| Formula | Space group | Method | Remark | Result |
|---|---|---|---|---|
| RbHSO4 (rubidium hydrogen sulphate) | P2_1/c, monoclinic | HSE06 | - | theoretical direct band gap 7.42 eV; theoretical band gap including spin-orbit coupling 7.42 eV |
| K2CeCl6 | C2/m | r²SCAN+rVV10 shifted to the HSE06 gap | - | static index of refraction (electronic only) 1.76; high-frequency dielectric constant 3.10; real refractive index (589 nm) 1.82; long-wavelength birefringence 0.011; optical anisotropy Δn (589 nm) 0.012; Abbe coefficient 16 |
| Sr2Rh3PdSb4 | P-4m2, tetragonal | r2SCAN | - | abs. cross section per particle volume (small sphere in water, 400–700 nm) 31 μm²/μm³; abs. cross section per particle volume (small sphere in water, 700–1350 nm) 7.1 μm²/μm³ |
| MgNiIn3 | P2_1/m, monoclinic | r2SCAN | - | compression modulus 64 GPa |
| Sr2IrPtIn4 | Amm2, orthorhombic | r2SCAN | - | Bader volume averaged over Sr sites 19.4 Å3; Bader volume averaged over Ir sites 27.9 Å3; Bader volume averaged over Pt sites 28.0 Å3; Bader volume averaged over In sites 25.2 Å3 |
| hurlbutite (CaBe2(PO4)2) | - | r2SCAN | - | stiffness matrix element C44 72.5 GPa; stiffness matrix element C55 51.1 GPa; stiffness matrix element C66 59.1 GPa; stiffness matrix element C15 -4.2 GPa; stiffness matrix element C25 -5.9 GPa; stiffness matrix element C35 5.7 GPa |
| BaPtZn | P63/mmc | r2SCAN | metallic, and in good metals electrons carry most of the heat | electronic part of the thermal conductivity at room temperature derived from the electrical resistivity via the W–F law 44 W/(m K); ratio of bulk modulus to shear modulus 2.67; longitudinal sound velocity vL 3.22 km s⁻¹; S-wave velocity VS 1.61 km s⁻¹; Debye velocity 1.80 km s⁻¹; characteristic Debye temperature Θ 181 K; κ_min 0.41 W/(m K) |
| ZrIrAl | Amm2, orthorhombic | r2SCAN | - | mean Bader effective charge QB of Zr 1.50 e; mean Bader effective charge QB of Ir -2.41 e; mean Bader effective charge QB of Al 0.91 e |
| Ba2LuInSe5 | Cmc2_1, orthorhombic | r²SCAN+rVV10 | - | stiffness matrix element C44 20.8 GPa; stiffness matrix element C55 33.9 GPa; stiffness matrix element C66 26.2 GPa |
| K3Li2PdF9 | P-3m1, trigonal | r2SCAN | - | formation energy relative to the convex hull 19 meV/atom; energy of cohesion 3.80 eV per atom; mass density 3.37 g cm⁻³ |
| Sc4Ru3Ag | R-3m, rhombohedral | r2SCAN | - | number of electrons in occupied 3d states per Sc atom 1.8; EF-referenced center of mass of the occupied Sc 3d partial DOS -1.89 eV; number of electrons in occupied 4d states per Ru atom 7.6; EF-referenced center of mass of the occupied Ru 4d partial DOS -1.82 eV; number of electrons in occupied 4d states per Ag atom 9.7; EF-referenced center of mass of the occupied Ag 4d partial DOS -5.58 eV |
| Ba2InRuO6 | P-3m1, trigonal | r2SCAN | - | number of electrons in occupied 4d states per Ru atom 5.6; barycentre of the filled part of the Ru 4d band referenced to the valence band edge Ev -4.17 eV; number of electrons in occupied 2p states per O atom 5.1; barycentre of the filled part of the O 2p band referenced to the valence band edge Ev -2.57 eV |